Formula & Symmetry & Theory & Result \\
\hline
C16H14N4O5 & P-1 & r2SCAN+rVV10 & E_f -0.29 eV/atom \\
Ir2Te3 & R-3c & r2SCAN meta-GGA & ρλ along the worst axis 491 ×10⁻¹⁶ Ω m² \\
intermetallic ZrAg2Zn & P4mm & r2SCAN meta-GGA & lightness (L*) 80; redness (a*) 2; b* 10; C* value in CIELAB color space 10 \\
tantalum aluminum carbide Ta2Al4C5 & R-3m & r2SCAN meta-GGA & Ta 5d PDOS per atom integrated over occupied states 3.7; Al 3p PDOS per atom integrated over occupied states 1.5; C 2p PDOS per atom integrated over occupied states 3.7; occupied C 2p band center relative to the Fermi level -3.80 eV \\
Ti(PO4)F & C2/c & r2SCAN meta-GGA & zz component of the Ti electric-field-gradient tensor in its principal axis system 7.50 ×10²¹ V/m²; ηQ(Ti) 0.17; abs(CQ) for Ti 44.8 MHz; Ti NQR frequency ν_NQR (highest line) 9.57 MHz; zz component of the P electric-field-gradient tensor in its principal axis system -1.16 ×10²¹ V/m²; ηQ(P) 0.94 \\
ZrS2Br2 & P-1 & r2SCAN+rVV10 & mean Bader basin volume V_Bader of Zr 12.4 Å^3; mean Bader basin volume V_Bader of S 25.7 Å^3; mean Bader basin volume V_Bader of Br 33.3 Å^3 \\
Pd8CuAu3 & P1 & r2SCAN meta-GGA & ρλ along the worst axis 13.1 ×10⁻¹⁶ Ω m²; current spin polarisation P 34 % \\
V2Ir9Pt & P4/mmm & r2SCAN meta-GGA & lightness (L*) 87; redness (a*) 1; b* -1; C* value in CIELAB color space 1 \\